First-principles data

- ordered NiGe$_{0.5}$Si$_{0.5}$ [#4], (100) facet, 4.7 Å thick film: PW91 density of states within about 0.2 eV of the Fermi energy 0.413 states/eV per atom
- ordered Ga$_{0.2}$Al$_{0.8}$N [#44], substitutional C impurity at the N site (next to 2 Al and 2 Ga), x_C = 10%: r²SCAN (remark: doubtful) net μ$_{spin}$ per cell 0.500 μ_B, largest on-site spin moment 0.092 μ_B
- MgCd2Hg3S6 [Cm], neutral Hg vacancy (site 1 of 2), 36-atom cell: r²SCAN (remark: doubtful: the moment doesn't fit the electron count, so bands are partly filled on this k-mesh) net μ$_{spin}$ per cell 1.246 μ_B, largest on-site spin moment 0.134 μ_B
- K2Na3Ag3Se4 [Cm]: PBE volume per atom 29.0 A^3/atom
- ordered Sn$_{0.25}$Si$_{0.75}$ [#160], (11$\bar{2}$0) facet, 8.1 Å slab, dangling bonds saturated with H: PET-OMat-S (machine-learned potential) surface energy γ relative to the bulk crystal and gas-phase H$_{2}$ 0.032 J m-2
- lutetium yttrium oxide (LuYO$_{3}$) [#8]: PBEsol volume per atom 13.1 A^3/atom
- WMoSe4, Sb substituting for Se (next to 2 Mo and 1 W) in a sheet, 1 in 24: WC vacuum work function 5.35 eV
- CaC2-type lanthanum dicarbide, substitutional Y impurity at the La site, 1/8 substitution: PBE density of states within about 0.4 eV of the Fermi energy 0.335 states/eV per atom
- cesium rubidium indium telluride (CsRbIn$_{2}$Te$_{4}$) [#5], substitutional P impurity at the Te site (site 2 of 2), 1/16 substitution: PBEsol energy of substitution 1.90 eV
- iron nickel boride (FeNiB$_{2}$) [#11], (010) facet, 4.5 Å thick film: PBEsol (remark: doubtful) vacuum work function 5.31 eV
- 2H-tin disulfide, two-dimensional crystal, 3 ML: HSE06 calculated minimum vertical band gap 2.576 eV; vs expt.: bulk SnS2 (CdI2 type (C6), P-3m1): smallest direct gap 2.88 eV (direct transition, optical absorption)
- hafnium zirconium niobium nitride (Hf$_{5}$Zr$_{2}$NbN$_{8}$) [#6], substitutional O impurity at the N site (site 4 of 8), x_O = 12.5%: PBEsol a 6.375 Å, lattice constant b 3.175 Å, c 9.536 Å, average distance from the dopant site to its 6 nearest neighbors 2.328 Å, change in cell volume per atom 0.242 %
- aluminum tantalum niobium oxide (Al$_{4}$TaNb$_{3}$O$_{16}$) [#71]: PBEsol formation energy per atom -2.91 eV/atom
- Cu3Au-type HfRh$_{3}$, substitutional Ti impurity at the Hf site, 1/8 substitution: rev-vdW-DF2 density of states within about 0.4 eV of the Fermi energy 0.926 states/eV per atom
- defect chalcopyrite ZnGa2S4 [I-4]: PBEsol a 5.272 Å, c 10.39 Å; vs expt.: a = 5.274, c = 10.44 Å (defect chalcopyrite, 298 K, structure assignment uncertain)
- CsCl-type LiPd [#221], (110) facet, 10.4 Å thick film: PBEsol mean nearest-neighbor separation 2.516 Å, height difference between the highest and lowest nuclei in the film 8.828 Å, shortest interatomic contact 2.466 Å